DFT results

Q: What does r²SCAN give for Nb$_{12}$NiGa$_3$ in Pmmm?
A: The avg. Bader charge (Nb) is 0.32 e, the avg. Bader charge (Ni) is -1.10 e and the avg. Bader charge (Ga) is -0.91 e.

Task: estimate the r2SCAN+U result for Mn$_7$F$_{18}$ in P$\bar{1}$.
Answer: avg. Bader charge (Mn) 1.90 e and avg. Bader charge (F) -0.74 e

Q: What does r²SCAN give for Ba$_5$Ga$_2$Sn$_5$ in C2/m?
A: The avg. Bader charge (Ba) is 1.22 e, the avg. Bader charge (Ga) is -0.47 e and the avg. Bader charge (Sn) is -1.03 e.

Task: estimate the r²SCAN result for HfCuAl in P-6m2.
Answer: avg. Bader charge (Hf) 1.33 e, avg. Bader charge (Cu) -1.83 e and avg. Bader charge (Al) 0.50 e

Task: estimate the r²SCAN result for SrMg$_{10}$Pd$_2$ in Fmmm.
Answer: avg. Bader charge (Sr) 1.26 e and avg. Bader charge (Pd) -3.27 e

Q: What does r²SCAN give for Pd12AuB4 in Im-3?
A: The avg. Bader charge (Pd) is -0.08 e, the avg. Bader charge (Au) is -0.13 e and the avg. Bader charge (B) is 0.28 e.

Q: What does r²SCAN give for CaAg$_{12}$ in I4/mmm?
A: The avg. Bader charge (Ca) is 1.47 e and the avg. Bader charge (Ag) is -0.12 e.

Q: What does r2SCAN+rVV10 give for Cs$_3$RbOCl$_2$ in Immm?
A: The avg. Bader charge (Cs) is 0.80 e, the avg. Bader charge (Rb) is 0.81 e, the avg. Bader charge (O) is -1.48 e and the avg. Bader charge (Cl) is -0.87 e.